Compound; Space group; System; Functional; Remark; Result
hafnium oxide (HfO2); Pca2_1; Si atom occupying a Hf lattice site, lowest-energy structure taken separately for each charge; r2SCAN meta-GGA; "the supercell may bias an open shell's anisotropy; not checked against measurements"; "dE_f/dε_∥ ((001) biaxial strain, tension positive, charge state +1, EF = E_VBM) 37 meV/%; ∂E_form/∂ε for [100] uniaxial loading with free lateral relaxation, tensile strain positive, charge +1, Fermi energy at the VBM -53 meV/%"
rutile GeO2; P4_2/mnm; Y atom occupying a Ge lattice site, lowest-energy structure taken separately for each charge; HSEsol; "the supercell may bias an open shell's anisotropy; not checked against measurements"; "dE_f/dε for biaxial strain in the (001) plane, tension positive, q = 0 -266 meV/%; strain derivative of the defect formation energy under uniaxial tension along [100], charge state 0 -69 meV/%"
sapphire (Al2O3); -; Al vacancy, lowest-energy structure taken separately for each charge; HSEsol; "the supercell may bias an open shell's anisotropy; not checked against measurements"; "dE_f/dε_∥ ((001) biaxial strain, tension positive, charge state -2, EF = E_VBM) -229 meV/%; dE_f/dε for uniaxial stress ∥ [100] (ε > 0 in tension, q = -2, EF = E_VBM, min. over orientations) -95 meV/%; max ∂E_form/∂ε for [100] uniaxial stress, tension positive, maximum taken over orientations, charge state q = -2, εF = VBM -65 meV/%"
beta-Ga2O3; C2/m; Pd atom occupying a Ga lattice site, lowest-energy structure taken separately for each charge; HSE06 hybrid DFT; "the supercell may bias an open shell's anisotropy; not checked against measurements"; "dE_f/dε for biaxial strain in the (001) plane, tension positive, q = 0 -73 meV/%; strain derivative of the defect formation energy under uniaxial tension along [100], charge state 0 7 meV/%"
β-Si3N4; P6_3/m; Hg atom occupying a Si lattice site, lowest-energy structure taken separately for each charge; DD-r2SCAN; "the supercell may bias an open shell's anisotropy; not checked against measurements"; "dE_f/dε for biaxial strain in the (001) plane, tension positive, q = 0 -390 meV/%; minimum ∂E_form/∂ε over orientations, uniaxial tension along [100] with lateral relaxation, charge state 0 -211 meV/%; strain derivative of the defect formation energy for uniaxial stress along [100] (tensile strain positive), charge state 0, maximum over defect orientations -15 meV/%"
rutile SnO2; -; Mn atom occupying a Sn lattice site, lowest-energy structure taken separately for each charge; DD-r2SCAN; "the supercell may bias an open shell's anisotropy; not checked against measurements"; "dE_f/dε_∥ ((001) biaxial strain, tension positive, charge state -1, EF = E_VBM) 43 meV/%; ∂E_form/∂ε for [100] uniaxial loading with free lateral relaxation, tensile strain positive, charge -1, Fermi energy at the VBM 8 meV/%"
alpha-quartz SiO2; P3221; interstitial Fe, in its lowest form at each charge; r2SCAN meta-GGA; "the supercell may bias an open shell's anisotropy; not checked against measurements"; "dE_f/dε_∥ ((001) biaxial strain, tension positive, charge state +2, EF = E_VBM) -42 meV/%; dE_f/dε for uniaxial stress ∥ [100] (ε > 0 in tension, q = +2, EF = E_VBM, min. over orientations) -34 meV/%; max ∂E_form/∂ε for [100] uniaxial stress, tension positive, maximum taken over orientations, charge state q = +2, εF = VBM 15 meV/%"
HfSiO4; I41/amd; Mn on Hf's site, in its lowest form at each charge; r2SCAN meta-GGA; "the supercell may bias an open shell's anisotropy; not checked against measurements"; "dE_f/dε_∥ ((001) biaxial strain, tension positive, charge state -2, EF = E_VBM) -66 meV/%; ∂E_form/∂ε for [100] uniaxial loading with free lateral relaxation, tensile strain positive, charge -2, Fermi energy at the VBM -31 meV/%"
hafnium zirconium oxide (HfZrO4); Pc; Hf vacancy next to a W atom occupying a Hf lattice site, ordered alloy, lowest-energy configuration for each charge state; r2SCAN meta-GGA; "the supercell may bias an open shell's anisotropy; not checked against measurements"; "dE_f/dε_∥ ((001) biaxial strain, tension positive, charge state -3, EF = E_VBM) -41 meV/%; ∂E_form/∂ε for [100] uniaxial loading with free lateral relaxation, tensile strain positive, charge -3, Fermi energy at the VBM 39 meV/%"
hexagonal La2O3; P-3m1; Ti atom occupying a La lattice site, lowest-energy structure taken separately for each charge; r2SCAN meta-GGA; "the supercell may bias an open shell's anisotropy; not checked against measurements"; "dE_f/dε for biaxial strain in the (001) plane, tension positive, q = 0 141 meV/%; minimum ∂E_form/∂ε over orientations, uniaxial tension along [100] with lateral relaxation, charge state 0 21 meV/%; strain derivative of the defect formation energy for uniaxial stress along [100] (tensile strain positive), charge state 0, maximum over defect orientations 30 meV/%"
indium gallium zinc oxide (InGaZnO4); P2/m; Hg atom occupying a Ga lattice site, ordered cation arrangement, most stable geometry at each charge q; r2SCAN meta-GGA; "the supercell may bias an open shell's anisotropy; not checked against measurements"; "dE_f/dε for biaxial strain in the (001) plane, tension positive, q = 0 -132 meV/%; strain derivative of the defect formation energy under uniaxial tension along [100], charge state 0 -30 meV/%"
monoclinic ZrO2; -; Au atom occupying a Zr lattice site, lowest-energy structure taken separately for each charge; r2SCAN meta-GGA; "the supercell may bias an open shell's anisotropy; not checked against measurements"; "dE_f/dε_∥ ((001) biaxial strain, tension positive, charge state +2, EF = E_VBM) 87 meV/%; ∂E_form/∂ε for [100] uniaxial loading with free lateral relaxation, tensile strain positive, charge +2, Fermi energy at the VBM 71 meV/%"